Within DFT (LDA), Ge2Nb3Sn2Ti in P3m1, no. 156 is found to have a volume per atom of 19 Å³/atom.
Within TASK, AlCsTe2 in Ama2, no. 40 is found to have a calculated band gap of 3.7 eV.
Ag2GeO4Pb in I222, no. 23 was studied in vdW-DF-C09, where its electron effective mass equals 0.72 mₑ.
BeCu2S4Si in I-4, no. 82 was studied in PET-OMAD-S (machine-learned potential), where its total energy with respect to the I-42m-ordered phase equals -28.59 meV atom⁻¹.
Mo2NbO8V in P2/m, no. 10 (+1% biaxial strain parallel to (100), zero out-of-plane strain) was studied in DFT-r2SCAN, where its avg. NN distance rNN equals 1.973 Å, its d_min(O–first shell) equals 1.931 Å and its maximum first-shell O–neighbour separation r_max equals 2.053 Å.
YInOS2 in P4/nmm was studied in LAK, where its calculated direct gap Eg,dir equals 1.790 eV.
BiGeSe2Y4 in Imma, no. 74 (Imma ordered phase, 46% dissimilar pairs) was studied in DFT-r2SCAN, where its volumetric mass density equals 6.241 g/cm³, its avg. NN distance rNN equals 2.936 Å, its a equals 8.409 Å, its unit-cell parameter b equals 8.441 Å and its unit cell dimension c equals 11.92 Å.
Within DFT-PBEsol, CoSn8 in P-62m, no. 189 (remark: without LO-TO splitting) is found to have an ω_max(Γ) of 188 cm-1.